Simulation summary

Calculations on Au on N's site in Nb4N3 (space group I4/mmm) (the lowest of the inequivalent sites) with r²SCAN yield a Bader charge of Au of -1.33 e, a magnetic moment of Au of 0 μB, a relaxation volume of 18.0 Å³, a shortest Au-Nb distance of 2.48 Å and a shortest Au-N distance of 3.10 Å.